Computed values

Compound & Symmetry & Method & Result \\
\hline
Pb$_{4}$S$_{3}$Se$_{3}$Te$_{2}$ & P3m1, no. 156 & WC & density of states within about 0.4 eV of the Fermi level 0.531 states/eV per atom \\
AlIn3Se4 & Pm-3m & AM05 & density of states within about 0.4 eV of the Fermi level 0.464 states/eV per atom; highest zone-centre vibration of the computed cell 151.4 cm⁻¹ \\